DFT results

| Formula | Case | Method | Remark | Quadrupole coupling C_Q of ¹⁷O [MHz] | Field-gradient asymmetry η |
|---|---|---|---|---|---|
| amorphous InGaZnO4 quenched at 3 K/ps | O atom (bonded to 1 In and 2 Ga; 3.94 Å from the defect) at interstitial H (charge -1; as a hydroxyl; nearest metals Ga at 2.4 Å, In at 2.5 Å, In at 2.8 Å, In at 3.2 Å and Zn at 3.3 Å) | r2SCAN meta-GGA | such values missed their lab check; a learned potential made the glass; it may ionize in a larger cell; metals trap two of the electrons, and in HSE06 such forms are almost never as stable as charge +1; includes a lasting rearrangement of the glass | 2.04 | 0.09 |